Computed values

## In₂O₄Sn [I4/mmm, no. 139]
r2SCAN+rVV10 results
total magnetic moment per atom: 0.00 μB/atom

## Au₂BaNbS₄ [P1, no. 1]
r²SCAN results
remark: the magnetic order is undecided
total magnetic moment per atom: 0.01 μB/atom

## Al₃Pt₂V [C2/m, no. 12]
r²SCAN results
remark: the magnetic order is undecided
total magnetic moment per atom: 0.45 μB/atom

## CoO₆SnW [P4₂nm, no. 102]
r2SCAN+U+rVV10 results
total magnetic moment per atom: 0.00 μB/atom

## CdHoMnO₆Sc [P2₁/c, no. 14]
r2SCAN+U results
remark: 4f moments left out
total magnetic moment per atom: 0.00 μB/atom

## F₂NRu [C2/m, no. 12]
r2SCAN+rVV10 results
total magnetic moment per atom: 0.00 μB/atom

## C₂Cu₅S [I4/mmm, no. 139]
r²SCAN results
total magnetic moment per atom: 0.00 μB/atom

## Se₂V [Pnnm, no. 58]
r2SCAN+D4 results
total magnetic moment per atom: 0.00 μB/atom

## Ba₅C₂F₂ [C2/m, no. 12]
r²SCAN results
remark: the magnetic order is undecided
total magnetic moment per atom: 0.00 μB/atom

## A15 Nb₃Os [Pm3̄n, no. 223]
r²SCAN results
total magnetic moment per atom: 0.00 μB/atom

## FeHf2ZrN5 [Cmcm]
r²SCAN results
total magnetic moment per atom: 0.00 μB/atom

## InNbO₃ [Fd3̄m, no. 227]
r²SCAN results
total magnetic moment per atom: 0.00 μB/atom